Calculated properties

When ZrNbRu₂ (space group P4/mmm, #123) is calculated with DFT (r2SCAN), the Nb quadrupolar coupling magnitude is 2.08 MHz, the frequency of the uppermost Nb NQR line is 0.347 MHz, the main component V_zz of the EFG tensor at Ru is 0.70 ×10²¹ V/m², the (V_xx − V_yy)/V_zz at the Ru site is 0.00, the Ru quadrupolar coupling magnitude is 7.84 MHz and the frequency of the uppermost Ru NQR line is 2.35 MHz.
We ran DFT (r2SCAN) on TiRuGe (space group Ima2, #46) and found that its heat of formation is -0.72 eV atom⁻¹.
We ran DFT (r2SCAN) on CsSbTeO₆ (space group Imma, #74) and found that its closest Te–O contact distance is 1.91 Å, its closest Sb–O contact distance is 1.95 Å and its closest Cs–O contact distance is 3.09 Å.
When AgGaAl₄ (space group P2/c, #13) is calculated with DFT (r2SCAN), the (ρλ)_max (worst transport axis) is 10.9 ×10⁻¹⁶ Ω m².